Computed values

DFT (r2SCAN) run on Al3 V1 Zr2 (P4/mmm), (102) surface plane finished: surface energy per unit area = 1.78 J/m²